Computed values

Within DFT-r2SCAN, orthorhombic intermetallic Mg3Ru (space group Pmmn) is found to have a ⟨q_Bader⟩(Mg) of 1.45 e and a ⟨q_Bader⟩(Ru) of -4.36 e.
CaScZn17 (space group R3m) was studied in DFT-r2SCAN, where its ⟨q_Bader⟩(Ca) equals 1.35 e, its ⟨q_Bader⟩(Sc) equals 1.53 e and its ⟨q_Bader⟩(Zn) equals -0.17 e.